Calculated properties

Mg<sub>2</sub>Sc<sub>2</sub>Se<sub>5</sub> (space group C2/m, #12)
functional: r2SCAN+rVV10
crystallographic density D<sub>x</sub>: 4.39 g/cm^3
formation energy with respect to competing phases: 24 meV/atom
E<sub>coh</sub>: 4.57 eV atom⁻¹